[Pt(C3H4N2)(OH)4(H2O)] in aqueous solution, octahedral, singlet, ligand bound by 1 ring N, protonated at ring N; ligand, in any protonation state: pyrazole
functional: B3LYP-D4/C-PCM with 12 explicit outer waters
Pt–N(ligand ring) bond length (mean): 2.037 angstrom
mean platinum–oxygen distance for coordinated OH⁻: 2.006 angstrom
mean bond length ⟨Pt–Ow⟩: 2.074 angstrom
number of H-bonds donated by the solute to the outer waters: 5
no. of H-bonds accepted from outer H₂O: 6